Simulation summary

Ca-Mg-Cu compound CaMg2Cu4, slab model of the (100) surface, around 13 Å in thickness, indices relative to the ordered structure's axes
functional: LDA
workfunction: 4.24 eV

Pt4Ag, (101) film, about 10 Å thick ({531} on the underlying cubic axes), with Rh for the outermost Pt
functional: r²SCAN
remark: doubtful
workfunction: 4.72 eV